| crystal | symmetry | method | hydrostatic pressure coefficient of the energy gap [meV/GPa] | computed band gap volume deformation potential [eV] | bulk modulus under hydrostatic loading [GPa] |
|---|---|---|---|---|---|
| NaLiPbF6 | P-31c, #163 | DFT-r2SCAN | -2.5 | 0.08 | 32.9 |